[DFT (r2SCAN)] Ir2InO6 (P-31m) (remark: doubtful: the cell's symmetry or starting geometry may have kept it from a lower structure): magnetic moment = 0.33 μ_B/atom
[DFT (PBEsol)] WRu2Al (P4/mmm): compression modulus = 271 GPa
[hybrid DFT (HSE06)] Sc6In2O (Fm-3m), neutral In interstitial, 36-atom cell, from the pure elements (remark: doubtful: it includes the strain energy of another functional's geometry): formation energy E_f = 2.58 eV
[SevenNet-0 (machine-learned potential)] MgTlO6I (P312): average volume per atom = 12.6 Å^3/atom
[BLYP] Fe3Ga2 (R-3m), (10-11) surface, 13.5 Å film: calculated E_gap = 0.00 eV
[MS2] fluorite-type PtIn2, substitutional cadmium impurity at the platinum site, x_Cd = 12.5%: density of electronic states g(E) within roughly 0.4 eV on either side of the Fermi level = 0.401 states/eV per atom
[r²SCAN+rVV10] RhNbSe2Te2 (Pm), two-dimensional crystal, 1-layer (remark: doubtful): IP = 5.23 eV
[PBEsol+DMFT] MnFe3Ni2 (P4mm), substitutional platinum impurity at the nickel site (next to 6 Fe, 4 Mn and 4 Ni), x_Pt = 25%: highest long-lived on-site d-electron moment in the paramagnetic (PM) phase = 3.303 Bohr magnetons, maximum instantaneous local moment of a d shell = 3.526 Bohr magnetons
[DD-PBE0] keatite (SiO2) (P43212), neutral O vacancy (site 3 of 3), 36-atom cell: calculated largest spacing between adjacent energy levels near the Fermi level = 9.248 eV, calculated energy gap between occupied and unoccupied states = 9.248 eV; vs experiment: undoped SiO2 (amorphous, fused silica): band gap 9.0 eV (298 K)
[vdW-DF3-opt2] W2RuNi, slab cut parallel to the (100) plane, film thickness ca. 8 Å, Miller indices {110} in the underlying tetragonal lattice, Co substitution at the outermost Ni positions: density of electronic states g(E) within roughly 0.2 eV on either side of the Fermi level = 1.116 states/eV per atom
[DFT (r2SCAN)] NbMn2S6, substitutional arsenic impurity at the sulfur site (next to 1 Mn and 2 Nb) in a sheet, 1-in-18 replacement (remark: doubtful): M_tot per cell = 16.5 Bohr magnetons
[optB88-vdW] VW2Si6 (C222): density of electronic states g(E) within roughly 0.2 eV on either side of the Fermi level = 0.281 states/eV per atom